At the BEEF-vdW on rev-vdW-DF2 geometries level, an ordered monolayer of the alkyne C20H38 (R-C≡CH → RCC* + ½ H2, R = octadecyl) on Cu(111) (clean surface) (4.55 molecules per nm², 1 per cell) (remark: not checked against measurements) shows a per-molecule reaction energy ΔEr (from the uncoated surface and gaseous reactant, ΔEr < 0 favorable) of -1.32 eV and a work function Φ of the uncoated substrate of 4.98 eV.